With rev-vdW-DF2, we obtain for SnCdTe2 (No. 99) an E_f of -0.1 eV per atom.